Computed values

With perturbation theory (r²SCAN), we obtain for Cd3MgSb8 (C222, No. 21) (temperature: 600, bands: hse06, carriers: holes, doping: 19) an ion-clamped dielectric constant passed to AMSET of 16.8.